DFT-r2SCAN gives LaZn4 (No. 139) a density of 6.87 g/cm³, an energy above competing phases of 7 meV/atom, a cohesive energy of 2.33 eV/atom and a states at Fermi level of 0.65 per eV per atom.